Calculated properties

Compound & Space group & Method & Result \\
\hline
CdH$_{12}$TeO$_{9}$ & R3, No. 146 & MACE-MPA-0 (machine-learned potential) & G$_{VRH}$ 15.21 GPa; Hill Young's modulus E$_{H}$ 38.73 GPa; C11 62.25 GPa; C12 27.84 GPa; C13 10.05 GPa; C33 44.50 GPa \\
ScTaRu & Pmmm, No. 47 & PET-OMat-S (machine-learned potential) & G$_{VRH}$ 74.71 GPa; Hill Young's modulus E$_{H}$ 192.7 GPa; Hill-averaged Poisson ratio 0.290; longitudinal sound velocity v$_{l}$ (polycrystalline) 4.929 km s⁻¹; transverse wave speed c$_{T}$ in a polycrystalline solid 2.683 km s⁻¹; Debye temperature derived from elastic moduli 343.6 K \\
Cr4N & Pm-3m & SevenNet-0 (machine-learned potential) & G$_{VRH}$ 72.39 GPa; Hill Young's modulus E$_{H}$ 203.2 GPa; C11 500.9 GPa; C12 275.4 GPa; C44 53.41 GPa; Hill-averaged Poisson ratio 0.403 \\
Rb3CoH6 & Fm-3m & LDA & G$_{VRH}$ 21.63 GPa; Hill Young's modulus E$_{H}$ 53.31 GPa; C11 63.87 GPa; C12 17.88 GPa; C44 20.76 GPa \\